Calculated properties

crystal & system & method & remark & result \\
\hline
transition state for the gas-phase ligand-exchange reaction TiBr$_4$ + TiCl$_4$ → TiBr$_3$Cl + TiBrCl$_3$ & singlet channel, step 1 out of 2 & ωB97X-D3(BJ) & - & magnitude of the imaginary vibrational frequency 54 cm-1; net Hirshfeld charge on the first reactant moiety 0.03 e \\
transition state for the oxidative addition reaction MoI$_4$ + CH$_4$ → MoH(CH$_3$)I$_4$ in the gas phase & singlet-state reaction & ωB97X-D3(BJ) & - & magnitude of the imaginary vibrational frequency 602 cm-1; net Hirshfeld charge on the first reactant moiety 0.06 e \\
the transition state of the gas-phase ligand exchange Sn(C2H5)(CH3)3 + Zn(C2H5)2 → Sn(C2H5)2(CH3)2 + Zn(C2H5)(CH3) & singlet path & ωB97X-D3(BJ) & - & magnitude of the imaginary vibrational frequency 179 cm-1; r_Sn–Zn (extra reactant–reactant bond) 2.64 Å; Mayer bond order (MBO) of the additional Sn–Zn bond linking the reactants 0.23; net Hirshfeld charge on the first reactant moiety 0.00 e \\
the transition state of the gas-phase ligand exchange CoCp2 + Al(CH3)3 → Co(CH3)Cp + Al(CH3)2Cp & quartet path, step 1 of 2 & ωB97X-D3(BJ) & - & magnitude of the imaginary vibrational frequency 98 cm-1; net Hirshfeld charge on the first reactant moiety 0.20 e; net spin population on the first reactant fragment 2.97 \\
activated complex in the gas-phase protolytic reaction between TaF$_5$ and HBr that yields TaBrF$_4$ and HF & singlet-state reaction & ωB97X-D3(BJ) & - & magnitude of the imaginary vibrational frequency 674 cm-1; net Hirshfeld charge on the first reactant moiety -0.08 e \\
the transition state of the gas-phase silylation SiH3N(CH3)2 + Si2Cl6 → SiH3SiCl3 + SiCl3N(CH3)2 & singlet path & ωB97X-D3(BJ) & - & magnitude of the imaginary vibrational frequency 100 cm-1; net Hirshfeld charge on the first reactant moiety 0.17 e \\
first transition state in the aqueous cleavage of the Y-O bond of Y(OH)2(H2O)-OSi(OH)3 (a cluster model of a silicate of Y) by F⁻ & 3 further explicit waters, etchant at 1 mol/L, a path on which the metal first binds the new group; at this point: Y-F forms & B3LYP-D4/C-PCM & - & magnitude of the imaginary vibrational frequency 93 cm-1 \\
transition state of the gas-phase protolysis MoH2Cp2 + (CH3)2NNH2 → MoH(CH3N(CH3)NH)Cp2 + H2 & singlet-state reaction & ωB97X-D3(BJ) & - & magnitude of the imaginary vibrational frequency 593 cm-1; r_Mo–H (extra reactant–reactant bond) 2.39 Å; Mayer bond order (MBO) of the additional Mo–H bond linking the reactants 0.16; net Hirshfeld charge on the first reactant moiety -0.08 e \\
first saddle point on the reaction path for Ti–O bond rupture by HCl in water-solvated Ti(OH)$_2$F-OTi(OH)$_3$ (cluster model for TiO$_2$) & 3 further explicit waters, etchant at 1 mol/L, its parts already together, a path on which the metal first binds the new group; at this point: Ti-Cl forms & B3LYP-D4/C-PCM & - & magnitude of the imaginary vibrational frequency 52 cm-1 \\
the transition state of the gas-phase silylation Rh(CH2CHCH2)3 + Si2Cl6 → Rh(CH2CHCH2)2(SiCl3) + SiCl3CH2CHCH2 & singlet path & ωB97X-D3(BJ) & - & magnitude of the imaginary vibrational frequency 116 cm-1; net Hirshfeld charge on the first reactant moiety 0.58 e \\
activated complex in the gas-phase protolytic reaction between SiHCl$_2$F and HF that yields SiCl$_2$F$_2$ and H$_2$ & singlet-state reaction & ωB97X-D3(BJ) & - & magnitude of the imaginary vibrational frequency 1087 cm-1; r_Si–H (extra reactant–reactant bond) 1.78 Å; Mayer bond order (MBO) of the additional Si–H bond linking the reactants 0.21; net Hirshfeld charge on the first reactant moiety 0.02 e \\
activated complex in the gas-phase protolytic reaction between AlFI$_2$ and HI that yields AlI$_3$ and HF & singlet-state reaction & ωB97X-D3(BJ) & - & magnitude of the imaginary vibrational frequency 788 cm-1; net Hirshfeld charge on the first reactant moiety -0.14 e \\
transition structure for Ru(NH$_2$NH)(OH)F$_4$ formation by gas-phase addition of N$_2$H$_4$ to RuOF$_4$ & singlet-state reaction & ωB97X-D3(BJ) & spin-contaminated & magnitude of the imaginary vibrational frequency 175 cm-1; net Hirshfeld charge on the first reactant moiety -0.37 e; absolute net spin density on the first-reactant fragment 0.91 \\
transition state for the gas-phase ligand-exchange reaction SiH$_2$I$_2$ + SiCl(CH$_3$)$_3$ → SiH$_2$ClI + SiI(CH$_3$)$_3$ & singlet-state reaction & ωB97X-D3(BJ) & - & magnitude of the imaginary vibrational frequency 127 cm-1; net Hirshfeld charge on the first reactant moiety -0.24 e \\
the transition state of the gas-phase addition WO2Cl2 + H2S → WO(OH)(SH)Cl2 & singlet path & ωB97X-D3(BJ) & - & magnitude of the imaginary vibrational frequency 1554 cm-1; net Hirshfeld charge on the first reactant moiety -0.10 e \\
saddle point of the gas-phase protolysis reaction WOF$_4$ + CH$_3$CH(CH$_3$)OH → WO(CH$_3$CH(CH$_3$)O)F$_3$ + HF & singlet-state reaction & ωB97X-D3(BJ) & - & magnitude of the imaginary vibrational frequency 717 cm-1; net Hirshfeld charge on the first reactant moiety -0.17 e \\
TS of the silylation VCl$_4$(g) + SiHCl$_3$(g) → V(SiCl$_3$)Cl$_3$(g) + HCl(g) & along the doublet reaction coordinate & ωB97X-D3(BJ) & spin-contaminated & magnitude of the imaginary vibrational frequency 653 cm-1; r_V–H (extra reactant–reactant bond) 1.95 Å; Mayer bond order (MBO) of the additional V–H bond linking the reactants 0.16; net Hirshfeld charge on the first reactant moiety -0.06 e; net spin population on the first reactant fragment 1.29 \\
TS for the abstraction Ti(CH$_3$)Cl$_3$ + SiCl$_3$ → Ti(CH$_3$)Cl$_2$ + SiCl$_4$ in the gas phase & along the doublet reaction coordinate & ωB97X-D3(BJ) & - & magnitude of the imaginary vibrational frequency 99 cm-1; r_Ti–Si (extra reactant–reactant bond) 2.72 Å; Mayer bond order (MBO) of the additional Ti–Si bond linking the reactants 0.46; net Hirshfeld charge on the first reactant moiety -0.04 e; net spin population on the first reactant fragment 0.57 \\
the second transition state in the aqueous cleavage of the Si-N bond of Si(NHSiH3)2(NH2)-NHSiH3 (a cluster model of silicon nitride) by HF2⁻ & 3 further explicit waters, etchant at 1 mol/L, associative path; at this point: 2 H transfers & B3LYP-D4/C-PCM & - & magnitude of the imaginary vibrational frequency 886 cm-1 \\
the transition state of the gas-phase protolysis InH2Cl + H2 → InH3 + HCl & singlet path & ωB97X-D3(BJ) & - & magnitude of the imaginary vibrational frequency 984 cm-1; r_In–H (extra reactant–reactant bond) 2.13 Å; Mayer bond order (MBO) of the additional In–H bond linking the reactants 0.13; net Hirshfeld charge on the first reactant moiety 0.04 e \\
transition state for the gas-phase ligand-exchange reaction SnCl$_2$ + SiF$_4$ → SnClF + SiClF$_3$ & singlet channel, step 2 out of 2 & ωB97X-D3(BJ) & - & magnitude of the imaginary vibrational frequency 101 cm-1; net Hirshfeld charge on the first reactant moiety 0.24 e \\
second transition state of Ta-O bond rupture in TaO(OH)$_2$-OTaO(OH)$_2$, modelling Ta$_2$O$_5$, by H$_2$O$_2$(aq) keeping its O-O bond & 3 further explicit waters, etchant at 1 mol/L, a path on which the metal first binds the new group; at this point: H transfer & B3LYP-D4/C-PCM & - & magnitude of the imaginary vibrational frequency 519 cm-1 \\
the transition state of the gas-phase ligand exchange SiCl3CH3 + Al(CH3)3 → SiCl2(CH3)2 + Al(CH3)2Cl & singlet path & ωB97X-D3(BJ) & - & magnitude of the imaginary vibrational frequency 80 cm-1; net Hirshfeld charge on the first reactant moiety -0.04 e \\
transition state of the gas-phase ligand exchange PtH2(MeCp)(CH3) + AlH3 → PtH3(MeCp) + AlH2(CH3) & singlet channel, step 2 out of 2 & ωB97X-D3(BJ) & - & magnitude of the imaginary vibrational frequency 169 cm-1; r_Pt–Al (extra reactant–reactant bond) 2.46 Å; Mayer bond order (MBO) of the additional Pt–Al bond linking the reactants 0.47; length of the shorter additional bond between the reactants (H-Al) 2.01 Å; H-Al Mayer bond index for the shorter of the additional bonds between the reactant fragments 0.16; H–Al bond length for the longer additional bond between the two reactants 2.14 Å \\